1. Aurivillius-phase SrBi2Ta2O9 (space group Cmc21), Ga on Sr's site: HSE06 nearest-neighbour Ga–O distance, charge state +1 1.87 angstrom, distance of the Ga atom from the lattice site, charge +1 0.90 angstrom, nearest-neighbour Ga–O distance, charge state -1 2.60 angstrom, distance of the Ga atom from the lattice site, charge -1 0.07 angstrom